{"formula": "Sc2SbS", "sg": "Pnma", "xc": "DFT (r2SCAN)", "formation energy [eV per atom]": -1.63}
{"formula": "monoclinic Dy2PbTe4", "sg": "P2/m, monoclinic", "xc": "DFT (r2SCAN)", "lattice thermal conductivity in its best direction at 300 K by the Boltzmann equation in r2SCAN [W/(m K)]": 1.36}
{"formula": "C40 TiSi2", "sg": "P6222", "case": "(10-10) surface", "xc": "DFT (r2SCAN)", "surface energy [J/m²]": 1.92}
{"formula": "tetragonal Nb2RhZr2", "sg": "I4/mmm, tetragonal", "xc": "DFT (PBEsol)", "volume [Å³ per atom]": 18.1}
{"formula": "monoclinic tellurium pentoxide", "sg": "P21, monoclinic", "xc": "DD-r²SCANH with spin-orbit coupling", "theoretical band gap [eV]": 4.03}
{"formula": "antiperovskite Nd3InN", "sg": "Pm-3m", "case": "(110) surface", "xc": "DFT (r2SCAN)", "surface energy [J/m²]": 1.21}
{"formula": "tetragonal NdSb2Th(001) surface", "sg": "I41/amd, tetragonal", "xc": "r²SCAN+rVV10", "work function [eV]": 3.46}
{"formula": "C3Nb4Si MAX phase(10-10) surface", "xc": "r²SCAN+rVV10", "surface energy [J/m²]": 2.32}